Computed values

Within r2SCAN meta-GGA, CsIn(HPO4)2 [P-1] is found to have an electron Fröhlich coupling constant of 3.66, a conduction-band polaron binding energy of 157 meV, a polaron effective mass m*_p (electron) of 1.2 m0, a Fröhlich α (holes) of 17.4 and an average longitudinal optical (LO) phonon energy of 41 meV.

Hf2ZrNi4Sb4 [I-42m] was studied in r2SCAN with spin–orbit coupling (remark: The undoped crystal's own electrons and holes change the coefficient by 10 μV/K or more up to 10¹⁸ per cm³ at 600 K and up to 10¹⁹ at 900 K, and the second set's often at heavier doping and lower temperature too. Those values, of which some even have their sign reversed, hang on the gap, and on giving electrons and holes the same relaxation time. HSE06 gives these bands a gap of 0.87 eV), where its undoped electrical conductivity over relaxation time at 600 K equals 0.0076 ×10¹⁸ per Ω m s and its undoped electrical conductivity over relaxation time at 900 K equals 0.18 ×10¹⁸ per Ω m s.

Within PBEsol with spin–orbit coupling, Pt4Ca2P3 [I-4m2] is found to have a λ of 4.24, a relative contribution of the three lowest phonon branches to λ of 86 %, a SC transition temperature (Tc) of 12 K, a superconducting Tc from anisotropic theory of 13 K, a superconducting transition temperature from the McMillan formula of 7.1 K and an Allen-Dynes superconducting critical temperature of 12 K.

CeRbS2 [R-3m] was studied in r2SCAN+rVV10 and HSE06, where its maximum polar LO phonon wavenumber equals 290 cm-1.

Within HSE06 with spin–orbit coupling, OsSbSe [P2_1/c] is found to have an intrinsic carrier density at 900 K of 2.6e+16 per cm³.

Holes in SrY2O4 [Fd-3m] was studied in HSE06 with spin–orbit coupling, where its (S²σ/τ)_max at T = 300 K equals 35 ×10¹⁰ W/(m K² s), its (S²σ/τ)_max at T = 600 K equals 52 ×10¹⁰ W/(m K² s) and its (S²σ/τ)_max at T = 900 K equals 54 ×10¹⁰ W/(m K² s).

Positive charge carriers (holes) in CdHg2Te3 [Cc] was studied in r2SCAN with spin–orbit coupling (remark: The undoped crystal's own electrons and holes change the coefficient by 10 μV/K or more up to 10¹⁹ per cm³ at 300 K, up to 10¹⁹ at 600 K and up to 10²⁰ at 900 K, and the second set's often at heavier doping and lower temperature too. Those values, of which some even have their sign reversed, hang on the gap, and on giving electrons and holes the same relaxation time. r2SCAN can close a real gap. HSE06 gives these bands a gap of 0.18 eV), where its Seebeck coefficient S at T = 900 K and doping concentration 1e+18 cm⁻³ equals -51 μV/K, its Seebeck coefficient S at T = 900 K and doping concentration 1e+19 cm⁻³ equals 19 μV/K, its Seebeck coefficient S at T = 900 K and doping concentration 1e+20 cm⁻³ equals 187 μV/K and its Seebeck coefficient S at T = 900 K and doping concentration 1e+21 cm⁻³ equals 76 μV/K.

perovskite LuGaO3 [Pnma] was studied in r2SCAN meta-GGA, where its vibrational free energy at 50 K equals 63 meV/atom, its vibrational free energy at 100 K equals 62 meV/atom, its vibrational free energy at 200 K equals 52 meV/atom, its vibrational free energy at 298 K equals 36 meV/atom, its vibrational free energy at 600 K equals -53 meV/atom and its vibrational free energy at 1000 K equals -226 meV/atom.

Within r2SCAN meta-GGA, GaZn2AgSe4 [Pm] (at a temperature of 300 K) is found to have a median free path ℓ of the phonons that carry heat of 8.9 nm, a median group velocity v_g of the heat carriers of 1.7 km/s and a median relaxation time of heat-carrying phonons of 5.8 ps.

Within r2SCAN+rVV10 and r2SCAN, Bi3AlS6 [Cmc21] is found to have a stiffness matrix element C11 of 98.4 GPa, a stiffness matrix element C12 of 31.7 GPa, a stiffness matrix element C13 of 57.6 GPa, a stiffness matrix element C22 of 88.1 GPa, a stiffness matrix element C23 of 45.8 GPa and a stiffness matrix element C33 of 106 GPa.

Within HSE06 with spin–orbit coupling, positive charge carriers (holes) in Tl3SbS3 [R3m] is found to have a Seebeck coefficient S at T = 900 K and doping concentration 1e+18 cm⁻³ of 718 μV/K, a Seebeck coefficient S at T = 900 K and doping concentration 1e+19 cm⁻³ of 521 μV/K, a Seebeck coefficient S at T = 900 K and doping concentration 1e+20 cm⁻³ of 328 μV/K and a Seebeck coefficient S at T = 900 K and doping concentration 1e+21 cm⁻³ of 162 μV/K.

Ga2Cu2Te3S [C2] (at a temperature of 300 K) was studied in r2SCAN+rVV10, where its κ_L,a equals 8.2 W/m·K, its lattice thermal conductivity along the b axis equals 8.0 W/m·K and its κ_ph ∥ c equals 8.0 W/m·K.

HgCs2Se2 [Pbam] was studied in HSE06 hybrid DFT, where its electronic dielectric constant equals 3.82, its index of refraction equals 1.95, its optical anisotropy Δn equals 0.324, its below-gap reflectance equals 0.104 and its electronic polarizability α_e equals 23.1 Å³ per formula unit.

Experiment gives Zn3(AsO4)2·8H2O (C2/m) a refractive index of 1.638 (koettigite, at 589 nm). Within r2SCAN and r2SCAN+rVV10, Zn3(AsO4)2·8H2O [C2/m] is found to have an electronic dielectric constant of 2.81, an ε_ionic of 3.85, an index of refraction of 1.68, an optical anisotropy Δn of 0.059, a below-gap reflectance of 0.064 and an electronic polarizability α_e of 27.2 Å³ per formula unit.

Positive charge carriers (holes) in Ga2Ru [Fddd] was studied in r2SCAN with spin–orbit coupling (remark: The undoped crystal's own electrons and holes change the coefficient by 10 μV/K or more up to 10¹⁹ per cm³ at 600 K and up to 10¹⁹ at 900 K, and the second set's often at heavier doping and lower temperature too. Those values hang on the gap, and on giving electrons and holes the same relaxation time. HSE06 gives these bands a gap of 0.59 eV), where its (S²σ/τ)_max at T = 300 K equals 3.5 ×10¹⁰ W/(m K² s), its (S²σ/τ)_max at T = 600 K equals 16 ×10¹⁰ W/(m K² s) and its (S²σ/τ)_max at T = 900 K equals 47 ×10¹⁰ W/(m K² s).

Within HSE06 with spin–orbit coupling, electron carriers in SrBr2·H2O [Pnma] is found to have a Seebeck coefficient S at T = 900 K and doping concentration 1e+18 cm⁻³ of -489 μV/K, a Seebeck coefficient S at T = 900 K and doping concentration 1e+19 cm⁻³ of -294 μV/K and a Seebeck coefficient S at T = 900 K and doping concentration 1e+20 cm⁻³ of -126 μV/K.

LiTcO4·3H2O [P63mc] was studied in r2SCAN meta-GGA, where its powder SHG coefficient equals 1.11 pm/V, its maximum SHG coefficient d for parallel pump and harmonic polarizations equals 1.32 pm/V and its Miller's rule coefficient Δ equals 0.204 pm/V.

Within r2SCAN meta-GGA, Lu2Cu2In [P4/mbm] is found to have a room-temperature resistivity of 29.0 μΩ-cm.

Mn4Be3Si3O12S [P-43n] (at a temperature of 600 K) was studied in r2SCAN+U, where its κ_lat equals 6.1 W/m·K, its lattice thermal conductivity κ_l in the absence of isotopic disorder equals 6.1 W/m·K, its phonon thermal conductivity for a grain size of 100 nm equals 3.7 W/m·K, its lattice contribution to the thermal diffusivity equals 2.1 mm²/s, its C_V per unit volume equals 2.91 MJ/(m³ K) and its anharmonic phonon linewidth as a percentage of phonon frequency (weighted by heat capacity) equals 2.5.

Within r2SCAN with spin–orbit coupling, holes in HoOCl [P4/nmm] is found to have a (S²σ/τ)_max at T = 300 K of 20 ×10¹⁰ W/(m K² s), a (S²σ/τ)_max at T = 600 K of 50 ×10¹⁰ W/(m K² s) and a (S²σ/τ)_max at T = 900 K of 68 ×10¹⁰ W/(m K² s).

Within r2SCAN with spin–orbit coupling, electrons in AgInSe2 [R3m] (remark: The undoped crystal's own electrons and holes change the coefficient by 10 μV/K or more up to 10²⁰ per cm³ at 300 K, up to 10²⁰ at 600 K and up to 10²⁰ at 900 K, and the second set's often at heavier doping and lower temperature too. Those values hang on the overlap, and on giving electrons and holes the same relaxation time. r2SCAN can close a real gap. HSE06 gives these bands no gap) is found to have a Seebeck coefficient S at T = 300 K and doping concentration 1e+18 cm⁻³ of -32 μV/K, a Seebeck coefficient S at T = 300 K and doping concentration 1e+19 cm⁻³ of -32 μV/K, a Seebeck coefficient S at T = 300 K and doping concentration 1e+20 cm⁻³ of -38 μV/K and a Seebeck coefficient S at T = 300 K and doping concentration 1e+21 cm⁻³ of -14 μV/K.

Within r2SCAN+rVV10 and r2SCAN, defect chalcopyrite Ga2CdTe4 is found to have a ν of the strongest IR band of 194 cm-1, a maximum IR mode intensity of 281 km/mol, an IR intensity summed over all modes of 1019 km/mol and a maximum polar LO phonon wavenumber of 225 cm-1.

Within r2SCAN meta-GGA, Ho2S3 [Pnma] (at a temperature of 600 K) is found to have a frequency below which phonons contribute 50% of κ_L in 100 nm grains of 62 cm-1 and a frequency below which phonons contribute 90% of κ_L in 100 nm grains of 129 cm-1.

AlGa2Sb3 [I-4m2] was studied in HSE06 with spin–orbit coupling, where its intrinsic carrier density at 600 K equals 1.7e+15 per cm³ and its intrinsic carrier density at 900 K equals 9.7e+16 per cm³.